According to r2SCAN, a Si dangling bond (three O back bonds) near the SiO2/Si(001) interface (model 3) (3.6 Å into the amorphous SiO2 from interface 2, total charge 0, reaction: Si-H + HF → Si-F + H2) (remark: one path at one site in one model; not checked against measurements) has an energy of reaction (final minus initial state) of -0.95 eV.
According to RPBE, a threefold-coordinated Si atom with one dangling bond and three C neighbours, near the interface between SiO2 and the polar (0001) and (000-1) faces of 4H-SiC (model no. 2) (0.7 Å into the 4H-SiC from interface 1, the Si face, (0001), of 4H-SiC against SiO2, total charge 0, reaction: Si• + H2 → Si-H + H) (remark: one path at one site in one model; the end is hardly a minimum; the same calculation in HSE06 missed its lab check) has an energy of reaction (final minus initial state) of 0.70 eV.